Ga2AlPSb2 [No. 119] / PET-OMat-S (machine-learned potential) / wavenumber of the lowest-lying optical phonon at the Brillouin zone centre (negative if imaginary) 30.39 cm^-1
Nb2Pt [No. 140], biaxial ε_∥ = -1.6%, (001) plane / PET-MAD-S 1.6 (machine-learned potential) / wavenumber of the lowest-lying optical phonon at the Brillouin zone centre (negative if imaginary) 95.30 cm^-1
PdInAgCu [No. 99], keeping the PdAuAgCu lattice / r2SCAN / mean nearest-neighbour distance 2.645 Å / mean distance between the indium site and the 12 closest atoms 2.847 Å
Mg4LaY [F-43m], -4.5% biaxial strain in the (110) plane, other dimensions held / PBEsol / electronic density of states near the Fermi level (within about 0.2 eV) 0.966 states/eV per atom / energy relative to the unstrained structure 34.80 meV atom⁻¹ / mean biaxial stress (tension positive) -5.226 GPa